Formula  Symmetry  Case  Method  Result
Cd$_3$Ni$_2$Dy$_2$  Cmmm  -  r2SCAN  clean-limit λ$_L$ (r2SCAN, SOC-corrected where applicable) 51 nm; coherence length ξ of the defect-free superconductor from r2SCAN, with any correction for spin-orbit interaction 3732 nm; λ$_{ep}$⟨(ħω)²⟩ in r²SCAN, including any correction for spin–orbit coupling 68 meV²; logarithmic average phonon frequency ω$_{log}$ in r2SCAN, including any spin-orbit correction 10.0 meV; thermodynamic critical magnetic field at 0 K 1 mT
Cd2SnSiP4  I-4  carriers: electrons  HSE06 with spin-orbit coupling where it matters, over all directions  electron effective mass 0.16 m_e
RhCa$_3$C$_4$  Immm  -  r2SCAN, for the best-conducting or the mean polarisation  ħω_p of the lowest plasmon (most conductive polarisation or polarisation average) 1.24 eV
iron uranate (FeUO$_4$)  Pca2$_1$  -  r2SCAN+U  net magnetic moment μ 0.00 Bohr magnetons per atom
GaAuSr  Imm2  (010) slab  r2SCAN  surface energy per unit area 0.90 J/m²
TaZrN  P4/nmm  -  the Boltzmann equation for a metal (on r2SCAN's electron-phonon coupling, with PBEsol's spin-orbit correction)  electron MFP at 300 K (r²SCAN, incl. SOC correction if any) 6.5 nm; phonon contribution to the electrical resistivity at 300 K at the r2SCAN level, with any spin-orbit coupling (SOC) correction included 22.22 uOhm cm; r2SCAN square-wire resistivity ρ (w = 8 nm, T = 300 K, any SOC correction included) 33.4 uOhm cm; electron transport relaxation time τ$_{tr}$ at 300 K (Drude model, r2SCAN, incl. any SOC correction) 8.5 fs; r2SCAN electrical resistivity anisotropy ratio (max/min, including any SOC correction) 1.52; phonon-limited resistivity at 300 K along the most conductive direction (r2SCAN, with any spin-orbit correction) 19.67 uOhm cm
GaIn$_2$As$_3$  I$\bar{4}$m2  -  Meep, on r2SCAN+rVV10 with the gap of HSE06  193 nm extinction ratio as a wire-grid polarizer 19.8 dB; transmission of the wire grid at 193 nm 35 %
Al$_2$MgGeN$_4$  Pmn2$_1$  temperature: 300  r2SCAN  lattice thermal conductivity along [001] at 300 K obtained by solving the BTE with r2SCAN force constants 92.51 W m⁻¹ K⁻¹
GaBa$_4$O  P2$_1$/m  -  r2SCAN  calculated energy band gap 0.00 eV
TaCuO$_3$  R$\bar{3}$c  -  HSE06, on the structure from r2SCANh, of the electrons alone, at long wavelengths  index of refraction calculated with HSE06 2.450; birefringence Δn calculated with HSE06 0.020
CoCuS$_4$  P2$_1$/c  -  r2SCAN  atomic volume 15.0 Å³ per atom
CoLaN$_3$  C2/m  -  strained cells' levels (r2SCAN, without spin-orbit coupling)  conduction-band deformation potential 1.2 eV
nickel chromate (NiCrO$_4$)  Cmcm  -  r2SCAN  largest site-resolved magnetic moment 1.57 Bohr magnetons; magnetic polarization J 0.00 T; energy of the lowest non-ferromagnetic order relative to the ferromagnetic state -15 meV per magnetic atom
KCuZrS3  Cmcm  -  r2SCAN's bands fitted to HSE06's (with spin-orbit coupling)  band gap used in the calculation (HSE06 with spin-orbit coupling) 1.54 eV
ZrSe$_2$S  P2$_1$/m  -  r2SCAN+rVV10  net magnetic moment μ 0.00 Bohr magnetons per atom
perovskite gadolinium indate  -  -  r2SCAN  shear modulus 64 GPa; Young's modulus of elasticity 170 GPa